formula	case	theory	remark	IR intensity loss per cell (equivalent single line of the same peak height) [km/mol]
(101)-oriented alpha-cristobalite SiO2 with 4.9 Q3 Si-OH surface sites per nm²	loss peak (mostly the O-H stretch of weakly hydrogen-bonded OH bonded to Si; the higher in wavenumber of 2 such) in the infrared difference spectrum (after less before, reacting groups only, field normal to the surface, 20 cm-1 line width) of the step O-HfCl3* + glycol → O-HfCl2(OCH2CH2OH)* + HCl (earlier: HfCl4 binds at O-H and loses Cl as HCl), computational cell 1.6 nm² in area	r2SCAN+rVV10	not checked against measurements; the product may have lower forms	58